First-principles data

At the r2SCAN meta-GGA level, a Ga atom (bonded to 5 O; 3.35 Å from the defect) at an O vacancy holding one H (charge -1; as H on metal; the missing O was bonded to 3 Ga; nearest metals Ga at 1.7 Å, Ga at 1.9 Å, Ga at 2.2 Å, Ga at 2.7 Å and Ga at 3.2 Å) in amorphous Ga2O3 (remark: such values missed their lab check; a learned potential made the glass; metals trap two of the electrons, and in HSE06 such forms are almost never as stable as charge +1) shows a quadrupole interaction constant C_Q of the ⁷¹Ga nucleus of 25.5 MHz and a η_Q of 0.44. At the rev-vdW-DF2//r2SCAN+rVV10 level, the reaction O-H* + RuO4 → O-RuO3(OH)* on amorphous Al2O3 with 7.2 OH per nm² (1.11 nm² cell) (remark: r2SCAN+rVV10 missed its lab check on barriers; one patch of a glass that a learned potential made; other bonds change too; the slab has a lower form) shows a transition-state energy relative to the separated reactants of 0.53 eV.